Crystal; Symmetry; Functional; Result
AgCuHgI4; P222; r²SCAN+rVV10 shifted to the HSE06 gap; "a-axis refractive index at 589 nm 2.68; refractive index along the b axis at 589 nm 2.48; refractive index at 589 nm for light polarized along c 2.63"
Ag(BF4)3; R3c; r²SCAN shifted to the HSE06 gap; "ordinary refractive index at 589 nm 2.26; refractive index at 589 nm for light polarized along c 2.47"
NaBiGeS3; P21/m; r²SCAN shifted to the HSE06 gap+SOC; "589 nm refractive index along an indicatrix axis inclined at 36° to a 2.96; RI at 589 nm (52° from the c axis) 3.51; refractive index along the b axis at 589 nm 4.09"
K3Au3Bi2; R-3m; r²SCAN+rVV10 shifted to the HSE06 gap; "ordinary refractive index at 589 nm 4.20; refractive index at 589 nm for light polarized along c 4.74"
GaBr3 (gallium tribromide); P21/c; r²SCAN+rVV10 shifted to the HSE06 gap; "refractive index along the b axis at 589 nm 1.92; RI at 589 nm (6° from the c axis) 1.93; index of refraction at 589 nm approximately perpendicular to the bc-plane 1.94"
SrSiS3; P21/c; r²SCAN+rVV10 shifted to the HSE06 gap; "a-axis refractive index at 589 nm 2.04; refractive index along the b axis at 589 nm 2.13; refractive index at 589 nm normal to the ab plane 2.15"
C19H16BrP; P21; r²SCAN+rVV10 shifted to the HSE06 gap; "589 nm refractive index along an indicatrix axis inclined at 42° to a 1.86; RI at 589 nm (31° from the c axis) 2.06; refractive index along the b axis at 589 nm 2.08"
DyHfF7; P21; r²SCAN shifted to the HSE06 gap; "589 nm refractive index along an indicatrix axis inclined at 6° to a 1.47; refractive index along the b axis at 589 nm 1.48; n(589 nm) nearly ⊥ ab 1.48"
CsRbSnTe3; P-1; r²SCAN+rVV10 shifted to the HSE06 gap; "589 nm refractive index along an indicatrix axis inclined at 33° to a 2.68; 589 nm refractive index along an indicatrix axis inclined at 34° to b 2.73; RI at 589 nm (50° from the c axis) 2.93"
Tl2AgCaBr5; Cmc21; r²SCAN+rVV10 shifted to the HSE06 gap; "a-axis refractive index at 589 nm 2.16; refractive index along the b axis at 589 nm 2.15; refractive index at 589 nm for light polarized along c 2.13"
Na3BaCa2BiSb2; Amm2; r²SCAN shifted to the HSE06 gap+SOC; "a-axis refractive index at 589 nm 3.64; refractive index along the b axis at 589 nm 3.99; refractive index at 589 nm for light polarized along c 4.25"
Ba2CuZnO4; P4/mmm; r²SCAN shifted to the HSE06 gap; "ordinary refractive index at 589 nm 2.58; refractive index at 589 nm for light polarized along c 2.10"
Y6MnSn2S14; P3; r²SCAN shifted to the HSE06 gap; "ordinary refractive index at 589 nm 2.66; refractive index at 589 nm for light polarized along c 2.76"
AgTaMoO6; P-31c; r²SCAN shifted to the HSE06 gap; "ordinary refractive index at 589 nm 2.87; refractive index at 589 nm for light polarized along c 2.90"
Li3Ca2TaSe6; C2/m; r²SCAN shifted to the HSE06 gap; "n(589 nm) nearly ⊥ ab 3.29; refractive index along the b axis at 589 nm 3.67; 589 nm refractive index along an indicatrix axis inclined at 8° to a 3.68"
C2H9BKN; P21/c; r²SCAN+rVV10 shifted to the HSE06 gap; "589 nm refractive index along an indicatrix axis inclined at 16° to a 1.56; RI at 589 nm (22° from the c axis) 1.58; refractive index along the b axis at 589 nm 1.59"